Calculated properties

amorphous Si$_{0.54}$Ca$_{0.2}$Mg$_{0.16}$B$_{0.1}$O$_x$N$_y$ (N/(N+O) = 0.28) by r2SCAN+rVV10 (remark: a learned potential made the glass) => mean bond distance 1.928 Å, formation energy -2.48 eV/atom
Fe₅₉P₂₂B₁₃Y₆ metallic glass by r2SCAN (remark: a learned potential made the glass) => ρ 6.287 g/cm3, average coordination number 10.9, mean bond distance 2.519 Å, formation energy -0.232 eV/atom
amorphous Hf67Y33 oxide by r2SCAN+rVV10 (remark: a learned potential made the glass) => ρ 8.119 g/cm3, E 144 GPa, ⟨CN_cation⟩ 6.46, mean bond distance 2.177 Å, formation energy -3.79 eV/atom
amorphous Sb24As10Te58Se8 by r2SCAN with HSE06's shift (remark: a learned potential made the glass; this method failed a lab check: Tauc gap, between like materials) => theoretical E_Tauc 0.614 eV
amorphous Ti66Hf28La6 oxide by r2SCAN with HSE06's shift (remark: a learned potential made the glass) => theoretical E_Tauc 4.17 eV, index of refraction at 633 nm 2.268
amorphous 66B₂O₃-19P₂O₅-15Al₂O₃ (mol%) by r2SCAN with HSE06's shift (remark: a learned potential made the glass) => theoretical E_Tauc 7.59 eV, index of refraction at 633 nm 1.488
amorphous Sn52Zn33In15 oxide by r2SCAN with HSE06's shift (remark: a learned potential made the glass) => theoretical E_Tauc 2.11 eV, index of refraction at 633 nm 2.087
a-Ge₁₁Se₈₄Te₅ by r2SCAN+rVV10 (remark: a learned potential made the glass) => ρ 4.329 g/cm3, E 13.1 GPa, average coordination number 2.23, mean bond distance 2.392 Å, formation energy -0.00629 eV/atom